Computed values

Calculations on substitutional Ga on the Si site at the C core of the Lomer edge dislocation in SiC [F-43m, No. 216] (Burgers vector 1/2⟨110⟩, line along ⟨110⟩, glide plane (001), core structure: 5/7 ring, one defect per 12.3 Å of line) with HSE06 on r2SCAN geometries (remark: the same calculation in r2SCAN missed its lab check in Si; the crystal between the cell's cores is strongly sheared) yield a dislocation binding energy of the defect with charge -1, positive if attractive of 1.34 eV.